DFT results

According to r²SCAN+rVV10, cubic Rb3Bi in Fm-3m has a volume of 44 Å³ per atom.
According to DFT (r2SCAN), NbVCu in P21/m has a states at the Fermi level per eV per atom of its element (Nb 4d) of 0.89, a states at the Fermi level per eV per atom of its element (V 3d) of 0.98 and a states at the Fermi level per eV per atom of its element (Cu 3d) of 0.16.